{"compound": "Ga2O3 (amorphous)", "system": "O atom (neighbours Ga at 1.89 Å (which has 4 O), Ga at 1.92 Å (4 O), Ga at 1.93 Å (5 O); 2.17 Å from the defect) at an O vacancy holding one H (charge +1; as H on metal; the missing O was bonded to 3 Ga; nearest metals Ga at 1.9 Å, Ga at 2.0 Å, Ga at 2.4 Å, Ga at 2.8 Å and Ga at 3.6 Å)", "method": "r²SCAN ΔSCF", "remark": "not checked against measurements; a learned potential made the glass; without the cell's charged background, about 0.2 eV higher per unit of positive charge", "EB(O 1s) − ⟨EB(O 1s, defect-free film)⟩ [eV]": 0.33}
{"compound": "low-cristobalite SiO2 (101) facet terminated by single silanols at 4.9/nm²", "system": "O atom (in C4H10InO3; bonded to 2 O) of the adsorbed product of the step O-InEt2* + O3 → O-InEt(OOOEt)* (earlier: InEt3 binds at O-H and loses Et as C2H6), coverage 0.61 per nm²", "method": "PBEsol ΔSCF on r²SCAN+rVV10 geometries", "remark": "not checked against measurements; the product may have lower forms", "O 1s BE shift relative to gas-phase O3, O bonded to 2 O [eV]": -6.90}
{"compound": "InGaZnO4 (amorphous)", "system": "O atom (neighbours Zn at 2.03 Å (which has 4 O), Zn at 2.14 Å (4 O), In at 2.16 Å (5 O), In at 2.18 Å (6 O); 2.6 Å from the defect) at an O vacancy holding one H (charge -1; as H on metal; the missing O was bonded to 3 In and 1 Zn; nearest metals In at 2.1 Å, In at 2.1 Å, In at 2.4 Å, Zn at 2.4 Å and Zn at 3.0 Å)", "method": "r²SCAN ΔSCF", "remark": "not checked against measurements; a learned potential made the glass; it may ionize in a larger cell; metals trap two of the electrons, and in HSE06 such forms are almost never as stable as charge +1; without the cell's charged background, about 0.2 eV higher per unit of positive charge", "EB(O 1s) − ⟨EB(O 1s, defect-free film)⟩ [eV]": -0.86}
{"compound": "In-Ga-O in the amorphous phase (In:Ga at. ratio 3:1)", "system": "O atom (neighbours In at 2.14 Å (which has 4 O), In at 2.21 Å (6 O), In at 2.27 Å (5 O), In at 2.27 Å (6 O); 2.16 Å from the defect) at an O vacancy (charge +2; the missing O was bonded to 3 In and 1 Ga; nearest metals In at 2.1 Å, In at 2.2 Å, In at 2.6 Å, Ga at 2.6 Å and In at 3.6 Å)", "method": "r²SCAN ΔSCF", "remark": "not checked against measurements; a learned potential made the glass; without the cell's charged background, about 0.2 eV higher per unit of positive charge", "EB(O 1s) − ⟨EB(O 1s, defect-free film)⟩ [eV]": 0.57}
{"compound": "a-ZrO2-coated a-Al2O3", "system": "O atom (bonded to 3 Zr at 2.04 to 2.23 Å; 2.0 Å from the defect's centre; 1.0 Å into the amorphous ZrO2 from the interface) at an O vacancy (charge +2; 1.8 Å into the amorphous ZrO2 from the interface) in a stack", "method": "PBEsol ΔSCF on HSE06 geometries", "remark": "atoms' shifts narrowly missed their lab check; one small model of the interface; includes a wider rearrangement of the stack", "ΔEB(O 1s) referenced to the average line position inside the a-ZrO2 layer without the defect [eV]": 0.61, "O 1s initial-state shift with respect to the average binding energy in the interior of the amorphous ZrO2 without the defect [eV]": 0.54, "core-hole relaxation contribution to the O 1s chemical shift vs. the defect-free a-ZrO2 interior average [eV]": 0.07}
{"compound": "amorphous In-Ga-Zn oxide (In:Ga:Zn = 1:4:1)", "system": "O atom (of a hydroxyl; neighbours Ga at 1.85 Å (which has 5 O), Zn at 1.94 Å (4 O); H at 0.989 Å; 0.99 Å from the defect) at an O vacancy holding two H (charge +2; as one H on metal and a hydroxyl; the missing O was bonded to 3 Ga and 1 Zn; nearest metals Ga at 1.8 Å, Ga at 2.0 Å, Ga at 2.4 Å, Zn at 2.7 Å and Ga at 3.5 Å)", "method": "HSE06 ΔSCF on r²SCAN geometries", "remark": "a learned potential made the glass; without the cell's charged background, about 0.2 eV higher per unit of positive charge", "EB(O 1s) − ⟨EB(O 1s, defect-free film)⟩ [eV]": 0.87}
{"compound": "amorphous In-Ga-Zn oxide (In:Ga:Zn = 3:1:1)", "system": "O atom (neighbours In at 2.04 Å (which has 4 O), In at 2.12 Å (5 O), In at 2.15 Å (5 O); 2.58 Å from the defect) at an O vacancy (charge +2; the missing O was bonded to 3 In; nearest metals In at 2.4 Å, In at 2.5 Å, In at 3.0 Å, Zn at 3.1 Å and In at 3.2 Å)", "method": "r²SCAN ΔSCF", "remark": "not checked against measurements; a learned potential made the glass; without the cell's charged background, about 0.2 eV higher per unit of positive charge", "EB(O 1s) − ⟨EB(O 1s, defect-free film)⟩ [eV]": 0.25}
{"compound": "amorphous In-Ga-Zn oxide (In:Ga:Zn = 2:1:2)", "system": "O atom (neighbours Ga at 1.87 Å (which has 4 O), In at 2.06 Å (4 O), In at 2.09 Å (5 O)), defect-free, quenched sample 7", "method": "r²SCAN ΔSCF", "remark": "not checked against measurements; a learned potential made the glass", "EB(O 1s) − ⟨EB(O 1s, defect-free film)⟩ [eV]": 0.33}
{"compound": "amorphous phase of In-Ga-Zn-O with 4:1:1 cation stoichiometry", "system": "O atom (neighbours Zn at 1.97 Å (which has 5 O), Ga at 1.97 Å (4 O), In at 2.19 Å (3 O), In at 2.22 Å (6 O); 3.6 Å from the defect) at an O vacancy (charge 0; the missing O was bonded to 3 In; nearest metals In at 1.5 Å, In at 2.3 Å, In at 2.8 Å, In at 3.8 Å and In at 3.9 Å)", "method": "HSE06 ΔSCF on r²SCAN geometries", "remark": "not checked against measurements; a learned potential made the glass; includes a lasting rearrangement of the glass", "EB(O 1s) − ⟨EB(O 1s, defect-free film)⟩ [eV]": -0.02}
{"compound": "amorphous In-Ga oxide (In:Ga = 1:2)", "system": "hydroxyl's O at interstitial H (charge -1; with two electrons trapped on metals)", "method": "HSE06 ΔSCF on r²SCAN geometries", "remark": "a learned potential made the glass; without the cell's charged background, about 0.2 eV higher per unit of positive charge; some sites may ionize in a larger cell; some sites aren't minima in HSE06; most sites include a lasting rearrangement of the glass; most sites are probably less stable than at charge +1", "mean O 1s core-level binding-energy shift over 33 sites (relative to the O mean in the defect-free film) [eV]": 0.87, "lowest O 1s core-level shift among 33 sites, relative to the mean O 1s binding energy of the defect-free film [eV]": 0.19, "O 1s chemical shift with respect to the average O 1s binding energy in the defect-free film, highest of 33 sites [eV]": 2.16, "O 1s ⟨ΔEb⟩ over the 6 sites with bonds to 2 Ga (zero at the mean O binding energy of the film without defects) [eV]": 1.00, "O 1s ⟨ΔEb⟩ over the 4 sites with bonds to 2 In (zero at the mean O binding energy of the film without defects) [eV]": 0.32, "chemical shift of the O 1s binding energy with respect to its average in the defect-free film, averaged over the 4 O atoms bound to 2 In and 1 Ga [eV]": 0.98}
{"compound": "hafnon (HfSiO4)", "system": "V_{O}–V_{O} center, charge +2, atom: O with 1 Si at 1.66 Å and 2 Hf at 2.09 to 2.27 Å, 2.4 Å from the defect", "method": "HSE06 ΔSCF on r²SCAN geometries", "remark": "such values missed their lab check", "O 1s core-level shift relative to the perfect crystal [eV]": 0.96}
{"compound": "Al2O3 on the cation-terminated In0.5Ga0.5As(001) surface", "system": "O atom (bonded to 3 Al at 1.75 to 1.86 Å; 1.6 Å from the defect's centre; 2.2 Å into the amorphous Al2O3 from the interface) at an O vacancy (charge 0; 1.7 Å into the amorphous Al2O3 from the interface) in a stack", "method": "PBEsol ΔSCF on HSE06 geometries", "remark": "atoms' shifts narrowly missed their lab check; one small model of the interface; the alloy is an ordered stand-in; includes a wider rearrangement of the stack; its carriers may lie in a trap of the stack's own", "ΔEB(O 1s) referenced to the average line position inside the a-Al2O3 layer without the defect [eV]": 0.97, "O 1s initial-state shift with respect to the average binding energy in the interior of the amorphous Al2O3 without the defect [eV]": 1.22, "core-hole relaxation contribution to the O 1s chemical shift vs. the defect-free a-Al2O3 interior average [eV]": -0.25}
{"compound": "Ga-Zn-O in the amorphous phase (Ga:Zn at. ratio 2:1)", "system": "random atom, defect-free", "method": "HSE06 ΔSCF on r²SCAN geometries", "remark": "not checked against measurements; a learned potential made the glass", "O 1s chemical shift with respect to the average O 1s binding energy in the defect-free film, highest of 64 sites [eV]": 0.77, "1σ width of the O 1s core-level shift (CLS) distribution for 64 sites [eV]": 0.47, "chemical shift of the O 1s binding energy with respect to its average in the defect-free film, averaged over the 30 O atoms bound to 2 Ga and 1 Zn [eV]": 0.01, "chemical shift of the O 1s binding energy with respect to its average in the defect-free film, averaged over the 4 O atoms bound to 2 Ga and 2 Zn [eV]": 0.08, "O 1s ⟨ΔEb⟩ over the 18 sites with bonds to 3 Ga (zero at the mean O binding energy of the film without defects) [eV]": 0.45, "chemical shift of the O 1s binding energy with respect to its average in the defect-free film, averaged over the 7 O atoms bound to 1 Ga and 2 Zn [eV]": -0.71}
{"compound": "monoclinic HfO2", "space_group": "P21/c", "system": "Ba on Hf's site next to a vacancy of O, charge 0, on the O site with 3 Hf at 2.04 to 2.14 Å, atom: O with 2 Hf at 1.95 to 2.05 Å and 1 Ba at 2.38 Å, 2.4 Å from the defect", "method": "r²SCAN ΔSCF", "remark": "such values missed their lab check", "O 1s binding energy shift with respect to the corresponding site in the pristine bulk [eV]": -0.76, "O 1s binding energy minus its site-averaged value in the defect-free lattice [eV]": -1.00, "initial-state term of ΔEB(O 1s) (defective minus perfect crystal, same site) [eV]": -0.74, "final-state relaxation contribution to the O 1s BE shift from the perfect-lattice value at the same site [eV]": -0.02}
{"compound": "hydroxylated hexagonal La2O3(0001) (10.0 OH/nm²)", "system": "O atom (in C8H20N2OTa; bonded to H and Ta; accepting an H bond from O) of the adsorbed product of the step O-Ta(NtBu)(NEt2)2* + H2O → O-Ta(NtBu)(NEt2)(OH)* + HNEt2 (earlier: Ta(NtBu)(NEt2)3 binds at O-H and loses NEt2 as HNEt2), coverage 0.83 per nm²", "method": "r²SCAN ΔSCF on r²SCAN+rVV10 geometries", "remark": "its lab check passed, but had no case like this; one of several forms of this termination; the surface is metastable, as it has a lower form; the substrate's O line converged slowly; the product may have lower forms; a little less sure, as it converged slowly", "ΔBE(O 1s) vs. the substrate peak [eV]": 3.28, "final-state component of the O 1s CLS (referenced to the substrate line) [eV]": 1.51}
{"compound": "bixbyite In2O3", "system": "W_{In}–Ga_{In} center, charge +3, on the In site with 6 O at 2.13 to 2.23 Å, atom: O with 1 Ga at 2.05 Å, 1 W at 2.10 Å, 2 In at 2.30 to 2.35 Å and 1 O at 2.56 Å, 2.1 Å from the defect", "method": "PBEsol ΔSCF on r²SCAN geometries", "remark": "such values missed their lab check", "O 1s core-level shift relative to the perfect crystal [eV]": 1.32}
{"compound": "Hf0.5Zr0.5O2 on SiO2/Si(001)", "system": "O atom (bonded to 1 H at 0.97 Å, 1 Si at 1.68 Å and 1 Zr at 2.36 Å; bonded to the added H; 0.3 Å into the amorphous Hf0.5Zr0.5O2 from the SiO2/Hf0.5Zr0.5O2 interface nearest the channel's lower face) at interstitial H (charge +1; 1.0 Å into the amorphous Hf0.5Zr0.5O2 from the SiO2/Hf0.5Zr0.5O2 interface nearest the channel's lower face) in a stack", "method": "HSE06 ΔSCF", "remark": "atoms' shifts narrowly missed their lab check; one small model of the interface; includes this model's interface dipole", "EB(O 1s) − mean EB(O 1s, interior of defect-free a-SiO2 on the upper channel face) [eV]": 2.19}
{"compound": "SiO2 on Si0.75Ge0.25(110) pseudomorphic to Si", "system": "O atom (bonded to 2 Si at 1.61 Å with an angle of 140°; 3.8 Å from the defect's centre; 3.5 Å into the amorphous SiO2 from the interface) at a Si dangling bond (backed by three Si, a centre of the Pb family) with added F (charge 0; 0.3 Å into the Si0.75Ge0.25 from the interface) in a stack", "method": "HSE06 ΔSCF", "remark": "atoms' shifts narrowly missed their lab check; one small model of the interface", "change in the same atom's O 1s binding energy on introducing the defect [eV]": -0.08}
{"compound": "SiO2 on Si(001) (model 3)", "system": "O atom (bonded to 2 Si at 1.65 to 1.68 Å with an angle of 129°; 4.0 Å from the defect's centre; 0.1 Å into the Si from the interface) at a Si vacancy (charge -2; 3.4 Å into the Si from the interface) in a stack", "method": "r²SCAN ΔSCF on HSE06 geometries", "remark": "atoms' shifts narrowly missed their lab check; one small model of the interface", "change in the same atom's O 1s binding energy on introducing the defect [eV]": -1.21}
{"compound": "amorphous phase of In-Ga-Zn-O with 4:2:3 cation stoichiometry", "system": "O atom (of a hydroxyl; neighbours In at 2.15 Å (which has 5 O), In at 2.34 Å (6 O), In at 2.52 Å (5 O); H at 0.978 Å; 0.98 Å from the defect) at interstitial H (charge +1; as a hydroxyl; nearest metals In at 2.6 Å, In at 2.7 Å, In at 2.8 Å, In at 2.9 Å and Ga at 3.1 Å)", "method": "LAK ΔSCF on r²SCAN geometries", "remark": "a learned potential made the glass; without the cell's charged background, about 0.2 eV higher per unit of positive charge", "EB(O 1s) − ⟨EB(O 1s, defect-free film)⟩ [eV]": 1.97}
{"compound": "bare β-Si3N4(10-10)", "system": "O atom (in C5H7O2; bonded to C, and to Si of the surface; one of 2 alike) of reacted acetylacetone (enol) (split into C5H7O2 (on Si) and H (on N)), coverage 0.76 per nm²", "method": "HSE06 ΔSCF on r²SCAN+rVV10 geometries", "remark": "not checked against measurements; other products may be lower; less sure, as electrons probably drifted into a level that the hole pulls down", "O 1s binding energy shift relative to O bonded to C in gas-phase acetylacetone [eV]": 1.95}
{"compound": "HfO2 on Ge(001)", "system": "O atom (bonded to 1 Ge at 1.77 Å and 2 Hf at 2.24 to 2.40 Å; 3.7 Å from the defect's centre; 0.8 Å into the amorphous HfO2 from the interface) at a Ge dangling bond (backed by three Ge) with added F (charge 0; at the interface) in a stack", "method": "PBEsol ΔSCF on HSE06 geometries", "remark": "atoms' shifts narrowly missed their lab check; one small model of the interface", "ΔEB(O 1s) referenced to the average line position inside the a-HfO2 layer without the defect [eV]": 0.59, "O 1s initial-state shift with respect to the average binding energy in the interior of the amorphous HfO2 without the defect [eV]": 1.03, "core-hole relaxation contribution to the O 1s chemical shift vs. the defect-free a-HfO2 interior average [eV]": -0.44}
{"compound": "amorphous phase of In-Ga-Zn-O with 3:2:1 cation stoichiometry", "system": "O atom (neighbours Ga at 1.85 Å (which has 4 O), In at 2.19 Å (6 O), In at 2.22 Å (4 O); 3.24 Å from the defect) at an O vacancy (charge 0; the missing O was bonded to 3 In and 1 Zn; nearest metals In at 1.9 Å, Zn at 1.9 Å, In at 2.1 Å, In at 3.2 Å and Zn at 3.5 Å)", "method": "LAK ΔSCF on r²SCAN geometries", "remark": "not checked against measurements; a learned potential made the glass; it may ionize in a larger cell", "EB(O 1s) − ⟨EB(O 1s, defect-free film)⟩ [eV]": -0.65}
{"compound": "bare Si(100) slab with p(2×2) dimer buckling", "system": "O atom (in ClMoO2; bonded to Mo, and to Si of the surface; one of 2 alike) of reacted MoO2Cl2 (split into ClMoO2 (on Si) and Cl (on Si)), coverage 0.85 per nm²", "method": "r²SCAN ΔSCF on r²SCAN+rVV10 geometries", "remark": "not checked against measurements; other products may be lower", "O 1s binding energy minus that of O bonded to Mo in gaseous MoO2Cl2 [eV]": -2.69, "initial-state contribution to the oxygen 1s chemical shift from oxygen bonded to molybdenum in MoO2Cl2 vapour [eV]": -0.85, "final-state relaxation contribution to the O 1s chemical shift from oxygen bonded to molybdenum in the free MoO2Cl2 molecule [eV]": -1.84}
{"compound": "amorphous phase of In-Ga-Zn-O with 1:3:6 cation stoichiometry", "system": "O atom (neighbours Ga at 1.80 Å (which has 4 O), Zn at 1.91 Å (4 O), Zn at 1.92 Å (5 O); 3.78 Å from the defect) at an O vacancy (charge 0; the missing O was bonded to 2 Ga and 1 Zn; nearest metals Ga at 1.0 Å, Ga at 2.0 Å, Zn at 2.4 Å, Zn at 3.1 Å and Zn at 3.6 Å)", "method": "r²SCAN ΔSCF", "remark": "not checked against measurements; a learned potential made the glass", "EB(O 1s) − ⟨EB(O 1s, defect-free film)⟩ [eV]": -0.06}
{"compound": "Al2O3 (amorphous) between the (111) faces of two platinum electrodes", "system": "O atom (bonded to 2 Al at 1.74 to 1.75 Å and 1 Pt at 2.07 Å; 1.9 Å into the amorphous Al2O3 from the electrode's outer plane) in a stack", "method": "PBEsol ΔSCF on r²SCAN geometries", "remark": "atoms' shifts narrowly missed their lab check; one small model of the interface; the shift's zero is unsure by a few tenths of an eV", "O 1s CLS vs. mean BE in a-Al2O3 at 3–5.5 Å from the metal [eV]": -0.88, "initial-state O 1s CLS relative to the average line 3 to 5.5 Å into the amorphous Al2O3 from the metal [eV]": 0.28, "ΔBE(O 1s) from final-state screening (vs. a-Al2O3 average at 3–5.5 Å from the metal) [eV]": -1.16}